{"formula": "reaction Ir(cod)(Cp)* → Ir(Cp)* + cod* on Ir(111)", "case": "cod: 1,5-cyclooctadiene", "xc": "optB88-vdW//rev-vdW-DF2", "remark": "the same calculation in rev-vdW-DF2 missed its lab check; DFT didn't follow the whole path", "activation barrier from the adsorbed reactant [eV]": 1.75, "energy of the transition state relative to the gas-phase reactant [eV]": 0.46}
{"formula": "reaction Ni(tmeda)Cl2* → Ni(CH3N(CH3)CH2CHN(CH3)CH3)Cl2* + H* on Ni-terminated δ-Ni2Si(100) (axes b < a < c)", "case": "tmeda: tetramethylethylenediamine", "xc": "RPBE//rev-vdW-DF2", "remark": "may be bound too weakly, as this method favours another spin", "activation barrier from the adsorbed reactant [eV]": 1.00, "energy of the transition state relative to the gas-phase reactant [eV]": 0.12}
{"formula": "decomposition of surface-bound Rh(CH2CHCH2)3 to surface-bound Rh(CH2CHCH2)2(CH2CHCH) and H on Rh(111) with 3.8 coadsorbed NH per nm²", "case": "1.57 nm² surface supercell", "xc": "rev-vdW-DF2", "remark": "this method missed its lab check on clean surfaces' barriers", "activation barrier from the adsorbed reactant [eV]": 0.83}
{"formula": "the reaction CH3F* → CH3* + F* on Al-terminated θ-CuAl2(001)", "xc": "rev-vdW-DF2", "remark": "this method missed its lab check; a structure isn't fully relaxed", "activation barrier from the adsorbed reactant [eV]": 0.39, "energy of the transition state relative to the gas-phase reactant [eV]": 0.16}
{"formula": "decomposition of MoO2Cl2* to MoO2Cl* + Cl* over silicon-terminated tetragonal MoSi2(112) with preadsorbed oxygen (7.3 atoms/nm²)", "case": "1.24 nm² surface supercell", "xc": "rev-vdW-DF2", "remark": "this method missed its lab check on clean surfaces' barriers; the surface itself rearranges; an adsorbed state may be short-lived; it may split as it lands; the layer has a lower arrangement that the search missed; may include a further rebuilding of the surface", "activation barrier from the adsorbed reactant [eV]": 0.15}
{"formula": "the reaction CHNH2* → CNH2* + H* on Al-terminated Al3Ta(110)", "xc": "optB88-vdW//rev-vdW-DF2", "remark": "the same calculation in rev-vdW-DF2 missed its lab check", "activation barrier from the adsorbed reactant [eV]": 0.90}
{"formula": "the reaction Ti(NH2)Cl4* → TiCl4* + NH2* on N/Ti-terminated TiN(100)", "xc": "rev-vdW-DF2", "remark": "this method missed its lab check", "activation barrier from the adsorbed reactant [eV]": 1.10}
{"formula": "reaction acac* → CH3C(O)CC(CH3)O* + H* on Ru/Si-terminated CsCl-type RuSi(110)", "case": "acac: acetylacetonate", "xc": "r2SCAN+rVV10//rev-vdW-DF2", "remark": "the same calculation in rev-vdW-DF2 missed its lab check", "activation barrier from the adsorbed reactant [eV]": 0.64}
{"formula": "the reaction CH3OH* → CH3O* + H* on Co/Si-terminated CoSi(100)", "xc": "rev-vdW-DF2", "remark": "this method missed its lab check", "activation barrier from the adsorbed reactant [eV]": 0.76, "energy of the transition state relative to the gas-phase reactant [eV]": -0.07}
{"formula": "the reaction TiF2* → TiF* + F* on Si-terminated C54-TiSi2(111)", "xc": "RPBE//rev-vdW-DF2", "activation barrier from the adsorbed reactant [eV]": 0.34}
{"formula": "the reaction WOCl4* → WCl4* + O* on Si-terminated tetragonal WSi2(112)", "xc": "rev-vdW-DF2", "remark": "this method missed its lab check; the surface itself rearranges; a lower path, on which other bonds change too, may exist; a reactant or product has no intact minimum", "activation barrier from the adsorbed reactant [eV]": 1.05, "energy of the transition state relative to the gas-phase reactant [eV]": -1.27}
{"formula": "Al(N(CH3)2)(CH3)* → Al(CH3)* + N(CH3)2* on Al3Sc(111) (mixed Al/Sc termination)", "xc": "rev-vdW-DF2", "remark": "this method missed its lab check; the saddle has no imaginary mode on a rigid slab", "activation barrier from the adsorbed reactant [eV]": 0.72}
{"formula": "bond scission in Ti(CH3)2* yielding Ti(CH2)(CH3)* + H* on Si-terminated TiSi(210) (axes chosen so that b < c < a)", "xc": "r2SCAN+rVV10//rev-vdW-DF2", "remark": "the same calculation in rev-vdW-DF2 missed its lab check", "activation barrier from the adsorbed reactant [eV]": 1.09}
{"formula": "the reaction Ru(CH2CHCH2)(CH2CHCH)* → Ru(CH2CHCH2)* + CH2CHCH* on Ru(0001)", "xc": "RPBE//rev-vdW-DF2", "activation barrier from the adsorbed reactant [eV]": 0.17}
{"formula": "the reaction Al(EtCp)I2* → Al(EtCp)I* + I* on Al/Co-terminated CoAl(110)", "xc": "RPBE//rev-vdW-DF2", "remark": "a bond is so stretched that an adsorbate may be little more than its pieces; the barrier may be far too high, as the path may not begin at the reactant's lowest pose", "activation barrier from the adsorbed reactant [eV]": 0.87}
{"formula": "H-transfer step from adsorbed SiH2F to the Mo(111) surface, SiH2F* → SiHF* + H*", "xc": "RPBE//rev-vdW-DF2", "activation barrier from the adsorbed reactant [eV]": 0.30}
{"formula": "conversion of adsorbed Mo(NH)F to adsorbed Mo(HF)N on Mo/N-terminated β-Mo2N(001)", "xc": "optB88-vdW//rev-vdW-DF2", "remark": "the same calculation in rev-vdW-DF2 missed its lab check; the barrier may be far too high, as the path may not begin at the reactant's lowest pose", "activation barrier from the adsorbed reactant [eV]": 2.47}
{"formula": "reaction H2* → 2 H* on Al/Ni-terminated NiAl(110) precovered with 7.5 Al(CH3) per nm²", "case": "0.94 nm² surface supercell", "xc": "r2SCAN+rVV10//rev-vdW-DF2", "remark": "the same calculation in rev-vdW-DF2 missed its lab check on clean surfaces' barriers; the layer rearranges into a higher form than its reference, and a lower one may exist; a lower path, on which other bonds change too, may exist; DFT didn't follow the whole path", "activation barrier from the adsorbed reactant [eV]": 1.32, "reverse activation barrier from the separately adsorbed products [eV]": 1.66, "energy of the transition state relative to the gas-phase reactant [eV]": 1.28, "energy of the transition state less that on the clean surface, both relative to the gas [eV]": 1.30}
{"formula": "H-transfer step from adsorbed CHC to the Pt(111) surface, CHC* → C2* + H*", "xc": "optB88-vdW//rev-vdW-DF2", "remark": "the same calculation in rev-vdW-DF2 missed its lab check", "activation barrier from the adsorbed reactant [eV]": 1.62}
{"formula": "Rh(C2H5)F3(ads) → Rh(C2H5)F2(ads) + F(ads) on RhAl(110) with mixed Al/Rh termination", "xc": "r2SCAN+rVV10//rev-vdW-DF2", "remark": "the same calculation in rev-vdW-DF2 missed its lab check", "activation barrier from the adsorbed reactant [eV]": 0.43}
{"formula": "CNH2_ads → CNH_ads + H_ads on silicon-terminated CoSi2(111)", "xc": "rev-vdW-DF2", "remark": "this method missed its lab check", "activation barrier from the adsorbed reactant [eV]": 1.16}
{"formula": "O-transfer step from adsorbed CCCHCHO to the Cu(111) surface, CCCHCHO* → CHCHCC* + O*", "xc": "optB88-vdW//rev-vdW-DF2", "remark": "the same calculation in rev-vdW-DF2 missed its lab check", "activation barrier from the adsorbed reactant [eV]": 1.78}
{"formula": "SiI3_ads → SiI2_ads + I_ads on silicon-terminated NbSi2(10-12)", "xc": "RPBE//rev-vdW-DF2", "activation barrier from the adsorbed reactant [eV]": 0.09}
{"formula": "process Hf(NH2)I4(a) → Hf(HI)(NH)I3(a) at the Hf/N-terminated HfN(100) surface", "xc": "rev-vdW-DF2", "remark": "this method missed its lab check; the program warned about an electronic state", "activation barrier from the adsorbed reactant [eV]": 1.57}
{"formula": "Al(CH3)F2* dissociation to AlF2* + CH3* on Al3Ti(110)-Al", "xc": "RPBE//rev-vdW-DF2", "activation barrier from the adsorbed reactant [eV]": 0.50, "energy of the transition state relative to the gas-phase reactant [eV]": -0.69}
{"formula": "reaction SiH4* → SiH3* + H* on Ni/Si-terminated NiSi(111) precovered with 1.3 (Cp) per nm²", "case": "1.54 nm² surface supercell", "xc": "rev-vdW-DF2", "remark": "this method missed its lab check on clean surfaces' barriers; an adsorbed state may be short-lived; the barrier may be too low, as DFT didn't follow the whole path", "activation barrier from the adsorbed reactant [eV]": 0.09}
{"formula": "the reaction C2H4* → CH2CH* + H* on Si-terminated IrSi(011) (axes b < a < c)", "xc": "rev-vdW-DF2", "remark": "this method missed its lab check", "activation barrier from the adsorbed reactant [eV]": 0.71, "energy of the transition state relative to the gas-phase reactant [eV]": -0.45}
{"formula": "the reaction BCl2* → BCl* + Cl* on Ni(111)", "xc": "optB88-vdW//rev-vdW-DF2", "remark": "the same calculation in rev-vdW-DF2 missed its lab check", "activation barrier from the adsorbed reactant [eV]": 0.11}
{"formula": "Br-transfer step from adsorbed BH2Br to the W(110) surface, BH2Br* → BH2* + Br*", "xc": "rev-vdW-DF2", "remark": "this method missed its lab check", "activation barrier from the adsorbed reactant [eV]": 0.05, "energy of the transition state relative to the gas-phase reactant [eV]": -3.03}
{"formula": "the reaction SiH2* → SiH* + H* on Si-terminated ZrSi2(021) (axes c < a < b)", "xc": "optB88-vdW//rev-vdW-DF2", "remark": "the same calculation in rev-vdW-DF2 missed its lab check", "activation barrier from the adsorbed reactant [eV]": 0.30}
{"formula": "reaction Ir(acac)3* → Ir(acac)2* + acac* on Al/Ir-terminated IrAl(110)", "case": "acac: acetylacetonate", "xc": "rev-vdW-DF2", "remark": "this method missed its lab check; DFT didn't follow the whole path", "activation barrier from the adsorbed reactant [eV]": 0.84, "energy of the transition state relative to the gas-phase reactant [eV]": -0.42}
{"formula": "H-transfer step from adsorbed BHCl2 to the Co(0001) surface, BHCl2* → BCl2* + H*", "xc": "rev-vdW-DF2", "remark": "this method missed its lab check", "activation barrier from the adsorbed reactant [eV]": 0.27, "energy of the transition state relative to the gas-phase reactant [eV]": -1.39}